First-principles data

non-crystalline Al2O3 with 7.2 surface OH groups per square nanometer, reaction [C2H2N3]* + Mo(CO)6 → [C2H2N3]Mo(CO)5* + CO at a full inhibitor layer of 1,2,4-triazole (bound by triazole + OH* → C2H2N3* + H2O; 2.7 per nm²), less one molecule per cell,, 1.11 nm² supercell / HSE06-D3(BJ)//r2SCAN+rVV10 (remark: not checked against measurements; one patch of a glass that a learned potential made; the slab has a lower form) / reaction energy from the separated reactants to the adsorbed products -0.18 eV